Computed values

Formula; Space group; Case; Method; Remark; Result
PtLiSi; F-43m; -; SCAN; -; "density of states within about 0.2 eV of the Fermi level 0.420 states/eV per atom; mean Fermi velocity 8.617 10⁵ m/s"
purple gold (AuAl2); -; at 6 GPa; PBE; -; "density of states within about 0.2 eV of the Fermi level 0.297 states/eV per atom; mean Fermi velocity 11.01 10⁵ m/s"
CaS3; Pmm2; at 0.5 GPa; PBEsol; doubtful; density of states within about 0.2 eV of the Fermi level 0.158 states/eV per atom
La2ScTiO6; Fm-3m; -; LDA; -; density of states within about 0.2 eV of the Fermi level 0.405 states/eV per atom